[scalar-relativistic r2SCAN] Be + Ca system (two neutral atoms in free space), lowest electronic state found, unrestricted calculation: S² expectation value at an internuclear distance of 2.2 Å = 2.06, S² expectation value at an internuclear distance of 2.4 Å = 2.07, S² expectation value at an internuclear distance of 2.6 Å = 2.08, S² expectation value at an internuclear distance of 2.8 Å = 0.58
[r2SCAN ΔSCF on r2SCAN+rVV10 geometries] amorphous Si2N2O with 1.7 NH2, 3.4 OH and 3.4 NH per nm², surface Si atom (bonded to O and 3 N; 2.1 Å below the surface's top heavy atom) (remark: its lab check passed, but had no case like this; one small patch, and a learned potential made the glass; the surface is metastable, as it has a lower form): Si 2p3/2 BE (vs. E_vac, one-point calibration to experiment) = 107.15 eV, Si 2p3/2 binding energy shift relative to the substrate peak = 0.49 eV, initial-state term of ΔE_B(Si 2p3/2) relative to the substrate line = 0.37 eV, final-state (screening) contribution to the Si 2p3/2 binding energy shift from the substrate line = 0.12 eV